Simulation summary

Calculations on Sc4NiAu3 in #123 with r²SCAN yield a ΔEf of -0.75 eV atom⁻¹.
Calculations on U2PtC2 in #139 with r²SCAN yield a ΔEf of -0.49 eV atom⁻¹.